HSE06 gives Pb4S2SeTe (P4mm) (remark: doubtful: it includes the strain energy of another functional's geometry) an E_f of -0.51 eV per atom.
HSE06 gives W2TiZrN2 (Amm2) an E_f of -0.65 eV per atom.
HSE06 predicts that MoV7 (I4/mmm) has an E_f of -0.04 eV per atom.
RPA@r2SCAN predicts that Sr2SnPbSi (Pm) has an E_f of -0.40 eV per atom.
r2SCAN predicts that ZnHgSe2 (Pmc2_1) has an E_f of -0.53 eV per atom.
PBEsol+D3(BJ) gives KInSi (P-6m2) an E_f of -0.02 eV per atom.
r2SCAN+rVV10 gives PbCO2Cl (C2/m) an E_f of -1.40 eV per atom.
r2SCAN predicts that Hf4AsC2S (P-6m2) has an E_f of -1.33 eV per atom.
PBEsol predicts that La2PTe (R-3m) has an E_f of -1.66 eV per atom.
PET-MAD-S 1.6 (machine-learned potential) gives MgCaS2 (R-3m) an E_f of -2.08 eV per atom.
MACE-MPA-0 (machine-learned potential) predicts that Sn2Li2RbCsS4 (Cm) has an E_f of -0.97 eV per atom.
vdW-DF2 predicts that HfAg3S4 (P-43m) has an E_f of -0.68 eV per atom.
HSE06 predicts that Ti2Si3 (Fdd2) (remark: doubtful: it includes the strain energy of another functional's geometry) has an E_f of -0.51 eV per atom.
PET-OMAD-S (machine-learned potential) gives SnSi2C3 (Imm2) an E_f of 0.13 eV per atom.
PET-OMAD-S (machine-learned potential) gives SrBaNa2P2 (P-4m2) an E_f of -0.76 eV per atom.
rVV10 predicts that Mo3ZrS6Te2 (P3m1) has an E_f of -0.84 eV per atom.
LDA predicts that Lu2Ba3S6 (I4/mmm) has an E_f of -2.18 eV per atom.
PET-OMAD-S (machine-learned potential) predicts that BiTl3Se3 (R3m) has an E_f of -0.31 eV per atom.
PBEsol gives TaMg2N3 (C2/c) an E_f of -1.18 eV per atom.
TM predicts that MnSTe (F-43m) (remark: doubtful: the cell isn't fully relaxed) has an E_f of -0.55 eV per atom.
optB88-vdW gives GaLi3Ca2 (Cm) (remark: doubtful: it includes the strain energy of another functional's geometry) an E_f of -0.17 eV per atom.
RPA@r2SCAN gives wurtzite HgS (P6_3mc) an E_f of -0.23 eV per atom. As measured, HgS (α (cinnabar), P3121) has a formation enthalpy of -58.2 kJ/mol (298 K).
PET-OMat-S (machine-learned potential) gives HgAg2SiSe3Te (Cm) an E_f of -0.22 eV per atom.
r2SCAN predicts that Nb3AsP2 (P-6m2) has an E_f of -1.00 eV per atom.